PET-OMat-S (machine-learned potential) run on C3NbTaTi [P4mm] finished: bulk modulus = 284 GPa
DFT-r2SCAN run on F6GeKLa [P3] finished: bulk modulus = 41 GPa
Stillinger-Weber (force field) run on HgS4Se4Zn7 [P3m1] finished: bulk modulus = 77 GPa
DFT-PBEsol run on ordered PbSe0.75S0.25 [Pm-3m] finished: bulk modulus = 55 GPa
PET-MAD-S 1.6 (machine-learned potential) run on Ga3Ti2Zn [R-3m] finished: bulk modulus = 103 GPa
PET-OMAD-S (machine-learned potential) run on Cu6In2N [Fm-3m] finished: bulk modulus = 122 GPa
MACE-MPA-0 (machine-learned potential) run on AuBaMg2Pt [I4mm] finished: bulk modulus = 47 GPa
DFT-PBEsol run on In2Nb5V [I4/mmm] finished: bulk modulus = 154 GPa
MACE-MPA-0 (machine-learned potential) run on As4BaCa3P4 [Cm] finished: bulk modulus = 45 GPa
DFT-PBEsol run on RuWO5 [Amm2] finished: bulk modulus = 219 GPa
PET-MAD-S 1.6 (machine-learned potential) run on Al6As3P2Sb [P3m1] finished: bulk modulus = 69 GPa
PET-OMAD-S (machine-learned potential) run on Al5As3InSb3 [P3m1] finished: bulk modulus = 55 GPa
MACE-MPA-0 (machine-learned potential) run on LiZn2GaSe4 [I-42m] finished: bulk modulus = 46 GPa
DFT-PBEsol run on ordered LuP0.75Sb0.25 [Cmmm] finished: bulk modulus = 87 GPa
DFT-PBEsol run on Pb4Ge3Sn [P3m1] finished: bulk modulus = 38 GPa
DFT-PBEsol run on BaPdSr3 [I4mm] finished: bulk modulus = 16 GPa
PET-OMAD-S (machine-learned potential) run on Mg3ZnSn2O8 [R-3m] finished: bulk modulus = 154 GPa
DFT-PBEsol run on RuSi2Zr2 [P4/mbm] finished: bulk modulus = 181 GPa
PET-OMAD-S (machine-learned potential) run on In2B3P5 [Imm2] finished: bulk modulus = 105 GPa
PET-OMat-S (machine-learned potential) run on AuPt7 [Fm-3m] finished: bulk modulus = 234 GPa
PET-MAD-S 1.6 (machine-learned potential) run on K2Nb3O9Rb [P3m1] finished: bulk modulus = 102 GPa
PET-MAD-S 1.6 (machine-learned potential) run on OS8W3 [Cmmm] finished: bulk modulus = 93 GPa
B3LYP+SOC run on Ag2CdSe4Si [I-42m] finished: bulk modulus = 45 GPa
PET-MAD-S 1.6 (machine-learned potential) run on BiRbSeTe [R3m] finished: bulk modulus = 29 GPa
PET-OMat-S (machine-learned potential) run on Ti6Mn3Al2Tl [Cmmm] finished: bulk modulus = 131 GPa
DFT-PBEsol run on NbPdTi2 [Fm-3m] finished: bulk modulus = 163 GPa
DFT-HSE06 run on Al3Ca2Mg [R-3m] finished: bulk modulus = 49 GPa
DFT-PBEsol run on PdSiTi [F-43m] finished: bulk modulus = 160 GPa
DFT-PBEsol run on lithium orthoarsenate [I-42m] finished: bulk modulus = 69 GPa
PET-OMAD-S (machine-learned potential) run on CuAgGa2Se4 [I-4] finished: bulk modulus = 62 GPa
DFT-PBEsol run on Au2Bi2CsK2Rb [Pm] finished: bulk modulus = 14 GPa
WC run on NaTlSe2 [P-6m2] finished: bulk modulus = 30 GPa